First-principles data

| crystal | space group | system | method | result |
|---|---|---|---|---|
| Sc2Hg3Sb4 | P-43m | - | PBEsol | hole mass (harmonic mean over directions) 0.113 m_e |
| Tl2PbZn2S4 | C2/m | on the lattice of Cs2PbZn2S4 | PBEsol | hole mass (harmonic mean over directions) 0.844 m_e |
| Sn₂SeTe | - | nanosheet, +2% biaxial strain in its plane | PBEsol | hole mass (harmonic mean over directions) 0.141 m_e; energy relative to the unstrained cell 6.696 meV/atom; mean in-plane stress, positive in tension 1.056 N/m |
| C₁₂H₁₂S₄ | P2₁/c | at 4 GPa | optB88-vdW | hole mass (harmonic mean over directions) 0.659 m_e |